First-principles data

When AlV2C in P6_3/mmc (MAX phase, [2-1-10] shear in the (0001) plane with the other five stress components relaxed) is calculated with r2SCAN meta-GGA, the shortest V–Al bond length at peak stress among bonds present in the unstrained crystal is 2.63 angstrom, the longest V-Al distance at maximum stress among pairs that are neighbours in the undeformed lattice is 3.03 angstrom, the shortest V–C bond length at peak stress among bonds present in the unstrained crystal is 1.97 angstrom, the longest V-C distance at maximum stress among pairs that are neighbours in the undeformed lattice is 2.05 angstrom, the d_min(Al–Al) at peak stress (neighbor pairs of the unstrained lattice) is 2.87 angstrom and the longest Al–Al bond length at peak stress (bonds as defined in the unstrained crystal) is 2.88 angstrom.